First-principles data

[MACE-MPA-0+D3(BJ) (machine-learned potential)] ordered LaSe1.5S0.5 (Imm2): formation energy = -1.8 eV per atom